First-principles data

Compound & Symmetry & Case & Method & Remark & Result & expt. \\
\hline
Fe7Co & P4/mmm & - & vdW-DF2 & - & calculated E$_{gap}$ 0.00 eV & - \\
Ni$_2$ScYZn & #44 & (100) slab, 10.3 Å film & MACE-MPA-0 (machine-learned potential) & - & E$_{surf}$ 1.36 J/m2 & - \\
MgAg2TiSe4 & I-4 & (100) surface, 14.8 Å film & optB86b-vdW & doubtful: it includes the strain energy of another functional's geometry & E$_{surf}$ 0.46 J/m2 & - \\
Co$_2$Ga$_3$RuSc$_3$ & #157 & neutral Ru$_{Ga}$, 27-atom cell & r²SCAN+rVV10 & - & density of states N(E) averaged over approximately E$_F$ ± 0.4 eV 0.717 states/eV per atom; spin polarization P close to the Fermi level -16.64 %; net spin magnetic moment per cell 4.809 μ_B; largest single-site spin moment (m$_{max}$) 1.332 μ_B & - \\
F$_6$MgMn$_2$ & #148 & - & LDA+U & - & largest single-site spin moment (m$_{max}$) 4.555 μ_B & - \\
CdS$_4$Te$_2$Zn$_5$ & #156 & Se$_{Te}$ (site 1 of 2), 1 in 8 & PET-OMat-S (machine-learned potential) & - & ΔE$_{sub}$ -0.67 eV & - \\
Hf$_2$Ir$_3$Mg & #123 & - & MACE-MPA-0 (machine-learned potential) & doubtful: it relaxed to a cell whose proportions differ from the given one's by over 8% & formation energy from the elements -0.86 eV per atom & - \\
Bi$_2$NiZr$_4$ & #140 & (101) slab, 4.6 Å film & MACE-MPA-0 (machine-learned potential) & - & E$_{surf}$ 1.18 J/m2 & - \\
Ni$_4$Pt$_5$ & #12 & (100) slab, 8.0 Å film & DFT (r2SCAN) & - & E$_{surf}$ 1.96 J/m2 & - \\
AsB$_3$P$_2$ & #156 & neutral V$_{P}$ (site 1 of 2), 24-atom cell & DSH & doubtful: the cell, or its vacuum, may be too small for this result & calculated widest DOS gap near the Fermi level E$_F$ 1.673 eV; calculated energy gap between occupied and unoccupied states 1.673 eV; net spin magnetic moment per cell 1 μ_B; largest single-site spin moment (m$_{max}$) 0.336 μ_B & - \\
OV & #129 & (100) slab, 7.0 Å film & HISS & - & work function 3.26 eV & - \\
AgAlS2 & P3m1 & Bi substituting for Al, 1 in 9 & DFT (PBEsol) & - & calculated widest DOS gap near the Fermi level E$_F$ 1.361 eV; calculated energy gap between occupied and unoccupied states 1.361 eV & undoped AgAlS2 (chalcopyrite, I-42d): band gap = 3.13 eV \\
InN$_6$Sc$_3$Y$_2$ & #47 & Al$_{In}$, 1 in 4 & DD-RSH-CAM & - & calculated widest DOS gap near the Fermi level E$_F$ 1.648 eV; calculated energy gap between occupied and unoccupied states 1.648 eV & - \\
hexagonal NTa$_2$ & #162 & O$_{N}$ (site 2 of 2), 1 in 9 & optPBE-vdW & doubtful: it includes the strain energy of another functional's geometry & ΔE$_{sub}$ -0.45 eV & - \\
AsIn$_5$Sb$_4$ & #8 & (010) slab, 6.8 Å film & DFT (r2SCAN) & - & ionization potential (IP) 4.87 eV & - \\
LaYIrGa & - & (010) film, about 10 Å thick (on the ordered crystal's own axes), with Al for the outermost Ga & DFT (PBEsol) & - & density of states N(E) averaged over approximately E$_F$ ± 0.2 eV 0.855 states/eV per atom & - \\